DFT results

compound	case	theory	remark	ground-state charge state in the p-type limit (E_F at the Si VBM) [e]	stable defect charge at the n-type limit of the Si gap (E_F = E_CBM) [e]
interstitial hydrogen close to the interface of SiO₂ with the (001) face of silicon (model 2)	3.9 Å deep in the amorphous SiO₂ measured from interface #1, number of H bonds 1 for charge +1 e and 1 for charge -1 e	TASK	one site in one model; shallow levels aren't counted; its rebonding leaves an atom further out short of a bond; the defect moves or rebonds away from this site	0.00	-1
H interstitial close to the Si(001)/Si₂N₂O interface	1.3 Å into the Si from interface 2, bonded to 2 Si at charge +1, bonded to 1 Si at charge -1	TASK	one site in one model; shallow levels aren't counted	1	-1
H-containing Si vacancy near the interface of Si₄O₅N₂ on (001) Si	at a depth of 3.4 Å in the Si from interface 1	DFT (r2SCAN)	one site in one model; shallow levels aren't counted	0.00	-1